Task: estimate the r2SCAN result for a neutral V_{Co} center in tetragonal Mo₂CoNi (P4/mmm) (32-atom simulation cell, with respect to the elemental phases).
Answer: ΔE_f 2.04 eV

Q: What does PBEsol give for a neutral Se-on-Te antisite in SrLaTeSe (R3m) (28-atom cell, from the pure elements)?
A: The ΔE_f is -0.66 eV.